Calculated properties

## Rb2SnBr2F2 (Pnma)
r2SCAN+rVV10 results
density: 4.10 g cm⁻³
E_hull (compound itself excluded from the hull): 21 meV atom⁻¹
energy of cohesion: 3.58 eV/atom

## Gd2O3 (C2/m)
r²SCAN results
density: 8.34 g cm⁻³
E_hull (compound itself excluded from the hull): 30 meV atom⁻¹
energy of cohesion: 7.00 eV/atom
observed: Gd2O3 (Ia-3): density 7.41 g/cm³ (288 to 298 K)

## Al4GaZn3 (#166)
GGA-PBEsol results
density: 4.99 g cm⁻³
E_hull (compound itself excluded from the hull): 22 meV atom⁻¹
DOS(EF): 0.38 per eV per atom

## In2Cs2O3 (#198)
r2SCAN+rVV10 results
density: 5.72 g cm⁻³
E_hull (compound itself excluded from the hull): 30 meV atom⁻¹
energy of cohesion: 3.74 eV/atom